DFT results

triclinic C₁₆H₁₂FIO₂S (P1̄, #2) | r2SCAN+rVV10 | number of electrons in occupied 3p states per S atom 2.7 | S 3p-band center vs. VBM (occupied states) -5.21 eV | number of electrons in occupied 5p states per I atom 5.0 | I 5p-band center vs. VBM (occupied states) -1.58 eV | number of electrons in occupied 2p states per F atom 5.2 | F 2p-band center vs. VBM (occupied states) -6.23 eV
orthorhombic Pd₈Bi₂P (Immm, #71) | r2SCAN | number of electrons in occupied 4d states per Pd atom 9.3 | mean energy of the filled palladium 4d states measured from the Fermi level -2.94 eV | number of electrons in occupied 6s states per Bi atom 1.7 | mean energy of the filled bismuth 6s states measured from the Fermi level -11.50 eV | number of electrons in occupied 6p states per Bi atom 3.2 | mean energy of the filled bismuth 6p states measured from the Fermi level -4.14 eV
rhombohedral Rb₂KAl₃F₁₂ (R3̄m, #166) | r2SCAN | number of electrons in occupied 2p states per F atom 5.7 | F 2p-band center vs. VBM (occupied states) -1.69 eV
orthorhombic LaCo₂AsN (Cmcm, #63) | r2SCAN | number of electrons in occupied 4s states per As atom 1.5 | mean energy of the filled arsenic 4s states measured from the Fermi level -12.19 eV | number of electrons in occupied 4p states per As atom 3.7 | mean energy of the filled arsenic 4p states measured from the Fermi level -4.50 eV | number of electrons in occupied 2p states per N atom 4.0 | mean energy of the filled nitrogen 2p states measured from the Fermi level -4.00 eV
monoclinic PrMoO₄Cl (P2₁/c, #14) | r2SCAN | number of electrons in occupied 3p states per Cl atom 5.5 | Cl 3p-band center vs. VBM (occupied states) -1.28 eV
cubic Rb₂HgPdF₆ (Fm3̄m, #225) | r2SCAN | number of electrons in occupied 4p states per Rb atom 6.0 | Rb 4p-band center vs. VBM (occupied states) -9.97 eV | number of electrons in occupied 5d states per Hg atom 9.9 | Hg 5d-band center vs. VBM (occupied states) -5.60 eV | number of electrons in occupied 4d states per Pd atom 8.3 | Pd 4d-band center vs. VBM (occupied states) -2.23 eV
monoclinic CaY₃Sb₄ (P2/c, #13) | r2SCAN+rVV10 | number of electrons in occupied 4d states per Y atom 2.0 | number of electrons in occupied 5s states per Sb atom 1.6 | mean energy of the filled antimony 5s states measured from the Fermi level -8.41 eV | number of electrons in occupied 5p states per Sb atom 4.1 | mean energy of the filled antimony 5p states measured from the Fermi level -1.50 eV
tetragonal SrPd₂AlSn (P4/nmm, #129) | r2SCAN | number of electrons in occupied 5p states per Sn atom 3.0 | mean energy of the filled tin 5p states measured from the Fermi level -2.66 eV